First-principles data

compound, symmetry, case, method, remark, result
Zr3Ga, P63/mmc, -, PBEsol, -, E_form -0.3 eV/atom
AcLaTl2Se3S, Pm, -, MACE-MPA-0 (machine-learned potential), -, bulk elastic modulus 28 GPa
Nb3V2Zn, Cmmm, -, HSE03, doubtful: it relaxed to a cell whose proportions differ from the given one's by over 8%, bulk elastic modulus 165 GPa
aluminium orthovanadate, P2/c, -, HSE06, doubtful, hole eff. mass (directional harmonic avg.) 1.026 m_e
Ba3MgC4N8, R-3m, -, revTPSS, -, average electron effective mass 0.62 m_e
NiAu2In, P4/mmm, -, r2SCAN, -, crystallographic density Dx 14.34 g cm⁻³; mean nearest-neighbour distance 2.851 Å; unit-cell edge length a 4.043 Å; unit-cell edge length c 4.021 Å; average Ni-site bond length (12 nearest neighbors) 2.854 Å
ZnGaNO, Pmc2_1, -, HSE06, -, computed electronic band gap 2.6 eV
B19 VPt, -, "+4.5% uniaxial strain along [001], other dimensions held", r2SCAN, without LO-TO splitting, ω_max(Γ) 218 cm⁻¹
ordered Cd0.75Zn0.25Se0.25Te0.75, R3m, -, SevenNet-0 (machine-learned potential), -, average volume per atom 33 Å³/atom
Ga3AlO6, R-3, -, PBEsol, -, total (electronic + ionic) dielectric constant 14
ordered ZnSe0.25Te0.75, I-42m, -, PBEsol, -, computed electronic band gap 1.1 eV
HfZr3C, Pm-3m, -, LDA, -, VRH Poisson's ratio 0.304; longitudinal wave velocity of the polycrystalline aggregate 5.282 km/s; S-wave velocity of the polycrystalline material 2.804 km/s; Debye temperature from elastic constants 352.9 K